First-principles data

According to RPBE//rev-vdW-DF2, surface-bound SiCl on the mixed Si/Ti-terminated (0001) plane of Ti5Si3 (cell cross-section 1.44 nm^2) (remark: not checked against measurements; the program warned about an electronic state) has a ΔE_f per adsorbate at θ = 0.7 nm⁻² (ref. SiH4(g), HCl(g), H2(g)) of -1.07 eV, a ΔE_f per adsorbate at θ = 2.1 nm⁻² (ref. SiH4(g), HCl(g), H2(g)) of -1.09 eV and a ΔE_f per adsorbate at θ = 11.1 nm⁻² (ref. SiH4(g), HCl(g), H2(g)) of -0.38 eV.
At the RPBE//rev-vdW-DF2 level, an adlayer of RhCp on Rh(100) (cell cross-section 1.16 nm^2) (remark: not checked against measurements) shows an average formation energy per adsorbate with respect to solid Rh, CH4 gas and H2 gas, 0.9 adsorbates/nm² of 6.31 eV, an average formation energy per adsorbate with respect to solid Rh, CH4 gas and H2 gas, 1.7 adsorbates/nm² of 5.72 eV, an average formation energy per adsorbate with respect to solid Rh, CH4 gas and H2 gas, 2.6 adsorbates/nm² of 6.19 eV and an average formation energy per adsorbate with respect to solid Rh, CH4 gas and H2 gas, 3.4 adsorbates/nm² of 6.22 eV.
At the RPBE//rev-vdW-DF2 level, an adlayer of Cp on Al-terminated D023-ZrAl3(110) (cell cross-section 1.47 nm^2) (remark: not checked against measurements) shows an E_f per adsorbate at 4.8 nm⁻² (average, referenced to CH4(g) and H2(g)) of 7.28 eV.
According to r2SCAN+rVV10//rev-vdW-DF2, an adlayer of CH on Al-terminated NiAl(100) (1.0 nm² cell) (remark: not checked against measurements) has an E_f per adsorbate at 1.0 nm⁻² (average, referenced to CH4(g) and H2(g)) of 0.72 eV, an E_f per adsorbate at 4.0 nm⁻² (average, referenced to CH4(g) and H2(g)) of 1.06 eV, an E_f per adsorbate at 8.0 nm⁻² (average, referenced to CH4(g) and H2(g)) of 1.18 eV, an E_f per adsorbate at 9.0 nm⁻² (average, referenced to CH4(g) and H2(g)) of 1.23 eV, an E_f per adsorbate at 10.0 nm⁻² (average, referenced to CH4(g) and H2(g)) of 1.44 eV and an E_f per adsorbate at 12.1 nm⁻² (average, referenced to CH4(g) and H2(g)) of 1.79 eV.